First-principles data

## alpha-quartz silica, C-Mg pair ($\mathrm{C_{O}}$–$\mathrm{Mg_{Si}}$), in its lowest form at each charge
DD-r²SCAN results
remark: the spin is unsure; its two charges lie on unlike sites or axes; not checked against measurements
(0/-) level relative to the valence band maximum: 7.14 eV

## α-aluminum oxide, Ge-vacancy pair ($\mathrm{Ge_{Al}}$–$\mathrm{Va_{Al}}$), in its lowest form at each charge
DD-r²SCAN results
remark: the supercell may bias an open shell's anisotropy; not checked against measurements
algebraically smallest eigenvalue of P$_{ij}$, the elastic dipole tensor, in the -1 charge state with E$_{F}$ at the valence-band edge (positive if the crystal expands): 3.8 eV
middle of the three eigenvalues of the elastic dipole P, charge state q = -1, Fermi level pinned at the VBM, P > 0 for expansion: 7.3 eV
highest principal component of the elastic dipole tensor, P$_{max}$ (charge state -1, Fermi level at the valence band maximum, positive for expansion of the host): 9.6 eV